Calculated properties

Q: What does DFT (r2SCAN) give for YIr₂Si in I4₁/amd?
A: The C11 is 284 GPa, the C12 is 126 GPa, the C13 is 143 GPa, the C33 is 316 GPa, the C44 is 56.5 GPa and the C66 is 105 GPa.

Task: estimate the r2SCAN+rVV10 result for ZnSb (zinc monoantimonide) in P2₁/c.
Answer: C44 44.9 GPa, C55 32.2 GPa, C66 16.8 GPa, C15 7.0 GPa, C25 7.8 GPa and C35 2.2 GPa

Q: What does DFT (r2SCAN) give for LaTa7O19 in P-6c2?
A: The C11 is 247 GPa, the C12 is 241 GPa, the C13 is 103 GPa, the C33 is 424 GPa and the C44 is 81.0 GPa.

Q: What does DFT (r2SCAN) give for AgGaAl₄ in P2₁/m?
A: The C46 is 8.1 GPa.

Task: estimate the DFT (r2SCAN) result for Cu₃RhO₆ in R3.
Answer: C11 332 GPa, C12 163 GPa, C13 154 GPa, C33 290 GPa, C44 94.3 GPa and C14 -1.5 GPa

Task: estimate the r2SCAN+rVV10 result for Ba₈RhPt₃ in R3̄m.
Answer: C11 36.3 GPa, C12 13.8 GPa, C13 9.2 GPa, C33 14.4 GPa, C44 4.4 GPa and C14 1.6 GPa

Q: What does DFT (r2SCAN) give for TiNb₂Pt in Ama2?
A: The C11 is 397 GPa, the C12 is 115 GPa, the C13 is 113 GPa, the C22 is 326 GPa, the C23 is 169 GPa and the C33 is 325 GPa.

Task: estimate the DFT (r2SCAN) result for CaLaGa₃ in Cmcm.
Answer: C11 90.3 GPa, C12 31.9 GPa, C13 27.6 GPa, C22 108 GPa, C23 32.3 GPa and C33 132 GPa